Ti2RuNi2Al5 (P4/mmm) | r2SCAN meta-GGA | density of states within about 0.2 eV of the Fermi energy 0.547 states/eV per atom